First-principles data

Mn2 Ni5 Pt1 [P4/mmm, no. 123]
functional: SevenNet-l3i5 (machine-learned potential)
stiffness matrix element C44: 86.95 GPa
Poisson's ratio (Voigt–Reuss–Hill average): 0.330
longitudinal sound speed in the polycrystalline material: 5.076 km s⁻¹
transverse wave speed c_T in a polycrystalline solid: 2.559 km s⁻¹
Debye temperature from elastic wave velocities: 372.9 K

C2 Cr1 Ti1 [P4/mmm, no. 123]
functional: PET-OMat-S (machine-learned potential)
stiffness matrix element C44: 135.2 GPa
Poisson's ratio (Voigt–Reuss–Hill average): 0.219
longitudinal sound speed in the polycrystalline material: 8.739 km s⁻¹
transverse wave speed c_T in a polycrystalline solid: 5.240 km s⁻¹
Debye temperature from elastic wave velocities: 818.2 K